Simulation summary

Dy2O3 [Ia-3, No. 206], interstitial Ru atom by DD-RSH-CAM => distance from the Ru atom to its nearest neighbour, O (charge +6) 1.92 Å, distance from the Ru atom to its nearest neighbour, O (charge +5) 1.94 Å, distance from the Ru atom to its nearest neighbour, O (charge +4) 1.93 Å, distance from the Ru atom to its nearest neighbour, O (charge +3) 2.08 Å, distance from the Ru atom to its nearest neighbour, O (charge +2) 2.15 Å, distance from the Ru atom to its nearest neighbour, O (charge +1) 2.19 Å
rhombohedral BaTiO3 [R3m], interstitial Ru by DFT-r2SCAN => distance from the Ru atom to its nearest neighbour, O (charge +6) 1.74 Å, distance from the Ru atom to its nearest neighbour, O (charge +5) 1.78 Å, distance from the Ru atom to its nearest neighbour, O (charge +3) 1.94 Å, distance from the Ru atom to its nearest neighbour, O (charge +2) 2.03 Å, distance from the Ru atom to its nearest neighbour, O (charge +1) 2.07 Å, distance from the Ru atom to its nearest neighbour, O (charge 0) 2.07 Å